At the r2SCAN meta-GGA level, tetragonal Sc<sub>2</sub>Mg<sub>3</sub>Zr (P4/mmm) (remark: metallic, and in good metals electrons carry most of the heat) shows a Pugh ratio (K/G) of 1.75, a longitudinal sound velocity of 5.78 km/s, a sound velocity v<sub>T</sub> (shear mode) of 3.29 km/s, a v<sub>m</sub> of 3.65 km/s, a Debye temperature of 384 K and a minimum lattice contribution to the thermal conductivity of 0.86 W m⁻¹ K⁻¹. According to r2SCAN meta-GGA, tetragonal ScMgRuPd (P4mm) has a worst-axis ρ<sub>0λ</sub> of 16.6 ×10⁻¹⁶ Ω m². According to r2SCAN+rVV10, orthorhombic BaLa<sub>2</sub>Te<sub>4</sub> (Cmcm) has a Ba 5p electron count per atom (filled states) of 6.0, an occupied Ba 5p band center relative to the valence band maximum of -12.91 eV, a La 5d electron count per atom (filled states) of 1.8, a La 4f electron count per atom (filled states) of 0.2, an occupied La 4f band center relative to the valence band maximum of -0.93 eV and a Te 5s electron count per atom (filled states) of 1.8. At the r2SCAN meta-GGA level, the 193Ir Mössbauer spectrum of tetragonal BaIr<sub>2</sub>Ga<sub>2</sub> (I4/mmm) shows an isomer shift (IS) at the Ir site relative to Ir metal of -0.28 mm/s.